{"formula": "orthorhombic TaS5", "sg": "Cmcm", "xc": "rev-vdW-DF2", "ρ [g cm⁻³]": 4.51, "DOS at the Fermi level [per eV per atom]": 0.28}
{"formula": "orthorhombic BaLaAuS3", "sg": "Cmcm", "xc": "r2SCAN+rVV10", "ρ [g cm⁻³]": 6.16, "energy relative to competing phases [meV atom⁻¹]": 27, "cohesive energy E_c [eV atom⁻¹]": 5.14}
{"formula": "tetragonal ZrTa2Pd9", "sg": "I4/mmm", "xc": "r2SCAN", "ρ [g cm⁻³]": 12.60, "energy relative to competing phases [meV atom⁻¹]": 14, "cohesive energy E_c [eV atom⁻¹]": 5.46, "DOS at the Fermi level [per eV per atom]": 0.31}
{"formula": "rhombohedral ScIn3S6", "sg": "R3", "xc": "r2SCAN+rVV10", "ρ [g cm⁻³]": 4.43, "energy relative to competing phases [meV atom⁻¹]": 29, "cohesive energy E_c [eV atom⁻¹]": 4.17}
{"formula": "NiPTe3", "sg": "C2/m", "xc": "r2SCAN+rVV10", "ρ [g cm⁻³]": 5.92, "energy relative to competing phases [meV atom⁻¹]": 172, "cohesive energy E_c [eV atom⁻¹]": 3.23}
{"formula": "orthorhombic RbGeS2", "sg": "Pnma", "xc": "r2SCAN", "ρ [g cm⁻³]": 3.16, "energy relative to competing phases [meV atom⁻¹]": 2, "cohesive energy E_c [eV atom⁻¹]": 3.57}
{"formula": "rhombohedral PdAlO2", "sg": "R-3m", "xc": "r2SCAN", "ρ [g cm⁻³]": 6.63, "energy relative to competing phases [meV atom⁻¹]": -11, "cohesive energy E_c [eV atom⁻¹]": 5.57, "DOS at the Fermi level [per eV per atom]": 0.11}
{"formula": "orthorhombic SrEr2O4", "sg": "Pnma", "xc": "r2SCAN", "ρ [g cm⁻³]": 8.12, "energy relative to competing phases [meV atom⁻¹]": -18}
{"formula": "orthorhombic CaSiAsP", "sg": "I212121", "xc": "r2SCAN", "ρ [g cm⁻³]": 3.16, "energy relative to competing phases [meV atom⁻¹]": 58, "cohesive energy E_c [eV atom⁻¹]": 3.99}
{"formula": "monoclinic Sc6As5Te", "sg": "C2/m", "xc": "r2SCAN+rVV10", "ρ [g cm⁻³]": 5.07, "energy relative to competing phases [meV atom⁻¹]": 14, "cohesive energy E_c [eV atom⁻¹]": 5.18, "DOS at the Fermi level [per eV per atom]": 0.20}
{"formula": "orthorhombic Ta3SiTe6", "sg": "Pnma", "xc": "r2SCAN+rVV10", "ρ [g cm⁻³]": 8.52, "energy relative to competing phases [meV atom⁻¹]": -1, "cohesive energy E_c [eV atom⁻¹]": 4.93, "DOS at the Fermi level [per eV per atom]": 0.37}
{"formula": "hexagonal TiCrB4", "sg": "P6/mmm", "xc": "r2SCAN", "ρ [g cm⁻³]": 4.85, "energy relative to competing phases [meV atom⁻¹]": 14, "cohesive energy E_c [eV atom⁻¹]": 6.21, "DOS at the Fermi level [per eV per atom]": 0.29}